α-cristobalite SiO2(101) surface with 4.9 single silanols/nm², etch step (*O)SiF3 + HCl(g) + H2O(g) → *OH + H2O(g) + SiClF3(g) (HCl breaking the last Si-O back bond, with H2O as the proton's relay; once the site has reacted with 2 HF), lateral cell size: 1.63 nm² | HSE06-D3(BJ)//r²SCAN+rVV10 with a ωB97M-V cluster correction (remark: r2SCAN+rVV10 missed its lab check on barriers; a higher saddle may lie on the way; the saddle covers only a later part of the step; the saddle covers only part of the step; the saddle may be that of another motion) | Ea,rev (from adsorbed products) 0.32 eV